An As_{P} center (site 1 of 3) in orthorhombic Ca2Ir3RhP4 in C222 (1 out of 12) was studied in HSE06, where its ΔE_sub equals 0.85 eV.